Calculated properties

## Hf3Ru3BP2 [P-62m]
HSE06 results
remark: doubtful: it includes the strain energy of another functional's geometry
formation energy: -1.14 eV per atom

## NaBiS2 [R3m]
PBEsol results
elastic constant C13: 21.10 GPa
elastic constant C33: 79.09 GPa
elastic constant C44: 9.62 GPa
Poisson's ratio (Hill average): 0.314
longitudinal speed of sound in a polycrystal: 3.629 km/s
transverse speed of sound in a polycrystal: 1.890 km/s

## hexagonal MoVTe4 [P-6m2, #187]
B3LYP results
largest spin moment on one atom: 1.311 μB

## cubic Nb2MnRu [Fm-3m, #225]
revTPSS results
volume: 15.0 Å³ per atom

## monoclinic Mg2Hf2AsP3 [Pm, #6], at p = 1.5 GPa
MN12-L results
density of states within about 0.2 eV of the Fermi level: 0.113 states/eV per atom

## cubic WMo [Fd-3m, #227]
r2SCAN results
volume: 15.8 Å³ per atom

## orthorhombic TiSnO4 [Cmmm, #65]
HSE06 results
volume: 11.2 Å³ per atom

## cubic Cs2AgPBr6 [Fm-3m, #225]
PBEsol results
remark: doubtful: the gap is so narrow that the bands may be inverted
hole mass (harmonic mean over directions): 0.304 m_e

## tetragonal Mg2Sc2Cu [I4/mmm, #139], ε = -1.5% along [100], all other strain components zero
HSE06 results
density of states within about 0.2 eV of the Fermi level: 0.412 states/eV per atom

## tetragonal RbKAg2Se2 [P4mm, #99]
r2SCAN results
hole mass (harmonic mean over directions): 0.862 m_e

## trigonal MgCdZnO3 [P3m1, #156], ε = +1.5% along [1-100], all other strain components zero
PBEsol results
computed band gap: 0.51 eV

## rhombohedral Sr6Ca2N4Se [R3m, #160], under biaxial strain of +0.8% in the (0001) plane
r2SCAN results
energy relative to the unstrained cell: 0.816 meV/atom
mean in-plane stress, positive in tension: 0.602 GPa

## cubic MgHfPtZn [F-43m, #216], at p = 10 GPa
optPBE-vdW results
density of states within about 0.2 eV of the Fermi level: 0.440 states/eV per atom
mean Fermi velocity: 4.284 10⁵ m/s

## orthorhombic Ir2AsPO8 [Imm2, #44]
r2SCAN results
volume: 9.8 Å³ per atom

## rhombohedral InGa5BAs7 [R3m, #160], [0001] axis strained uniaxially by -3%
PET-OMAD-S+D3(BJ) (machine-learned potential) results
volume: 21.1 Å³ per atom

## MoFe4 [I4/m]
r2SCAN results
remark: doubtful
net magnetic moment: 1.79 μB per atom

## tetragonal MgScRh [I4mm, #107]
PBEsol results
bulk modulus: 77 GPa

## trigonal Pb2SnSSe2 [P-3m1, #164], under biaxial strain of -1% in the (10-10) plane
r2SCAN results
remark: without LO-TO splitting
highest zone-center phonon frequency: 206 cm⁻¹

## trigonal Os3As2 [P-3m1, #164]
optB88-vdW results
bulk modulus: 211 GPa

## rhombohedral Li2ZrCl6 [R-3, #148]
HSE06+D3 results
remark: without LO-TO splitting
highest zone-center phonon frequency: 352 cm⁻¹

## triclinic ZnZrPbO5 [P-1, #2]
PBEsol results
lowest optical phonon at the zone centre (negative if imaginary): 59.35 cm⁻¹

## TaPtGa [F-43m]
SCAN results
volume: 17.7 Å³ per atom

## monoclinic SrCaI4 [P2/m, #10], under biaxial strain of +2% in the (100) plane
HSE06+D3 results
longest distance from I to its first shell of neighbours: 3.303 Å
strain normal to the (100) plane: -1.766 %

## tetragonal NaBaSF [P4/nmm, #129], [001] axis strained uniaxially by +2.4%
RS-DDH results
computed smallest direct gap: 5.294 eV

## tetragonal Ca4GeTe5 [I4/mmm, #139]
PBEsol results
remark: doubtful
hole mass (harmonic mean over directions): 0.176 m_e

## orthorhombic RbKInF5 [Pmmm, #47]
PBEsol results
volume: 20.4 Å³ per atom

## AsTeS [C2/m]
PET-OMAD-S (machine-learned potential) results
remark: doubtful: it relaxed to a cell whose proportions differ from the given one's by over 8%
formation energy: -0.07 eV per atom

## Ti3Sn [Cmcm]
PBEsol results
volume: 17.3 Å³ per atom

## orthorhombic CaZnGe [Cmcm, #63]
LDA results
volume: 20.2 Å³ per atom

## orthorhombic In3BP4 [Pmm2, #25]
r2SCAN results
formation energy: -0.18 eV per atom

## orthorhombic Mn2FeNi [Pmm2, #25], at p = 4 GPa
r2SCAN+SOC results
density of states within about 0.2 eV of the Fermi level: 1.055 states/eV per atom

## monoclinic Ba2MgCaSe4 [P2/m, #10]
AM05 results
formation energy: -1.75 eV per atom